Calculated properties

PBEsol run on B solute at the (10-12)[1-210] STGB in hcp Ru, GB solute coverage = 1.46 atoms nm⁻² (remark: the same calculation in r2SCAN missed its lab check) finished: segregation energy from its most stable site in bulk Ru (negative if bound) (most stable site) = -1.00 eV